Simulation summary

LAK predicts that PdTa2S4TeSe (Cm) (remark: doubtful: it includes the strain energy of another functional's geometry) has an enthalpy of mixing ΔH_mix from the Cm end members PdTa2S4Se2 and PdTa2S4Te2 of -8.328 meV/atom.

PET-OMat-S (machine-learned potential) gives a neutral v_S center (site 1 of 2) in HfS2 (P63mc) (24-atom simulation cell, Hf-rich chemical potentials) (remark: doubtful: it includes the strain energy of another functional's geometry) a formation energy E_f of 1.11 eV.